Calculated properties

| formula | space group | system | theory | remark | theoretical electronic band gap [eV] |
|---|---|---|---|---|---|
| NbMoSeTe3 | P3m1 | under biaxial strain of +3% in the (0001) plane, other dimensions fixed | N12-SX | - | 0.0 |
| ScIn2AlN4 | Amm2 | at 15 GPa | r2SCAN meta-GGA | - | 2.0 |
| NaIrS2 (sodium iridium sulfide) | P3m1 | - | HSE06 hybrid DFT | - | 2.1 |
| Rb2HfBrI5 | I4mm | on the lattice of Cs2HfBrI5 | TASK | - | 3.2 |
| RbZn4P3 (rubidium zinc phosphide) | R-3m | - | TASK | - | 1.0 |
| Cu3O | P-31m | - | HSE06 hybrid DFT | doubtful | 0.3 |
| Rb2LaBiSe4 (rubidium lanthanum bismuth selenide) | P2/m | - | HSE06 hybrid DFT | - | 2.4 |
| Rb2AuCl | Cmcm | +2.4% uniaxial strain along [010] | HSE06 hybrid DFT | - | 0.7 |
| RbSbF6 (rubidium hexafluoroantimonate) | Fm-3m | in the unit cell of CsSbF6 | HSE06 hybrid DFT | - | 7.8 |
| intermetallic NiAg2Cu3 | P2/m | - | HISS | - | 0.0 |
| AgAlSiTe4 | I-4 | - | TASK | - | 2.1 |
| GaAl3As2P2 | P3m1 | - | r2SCAN meta-GGA | - | 1.8 |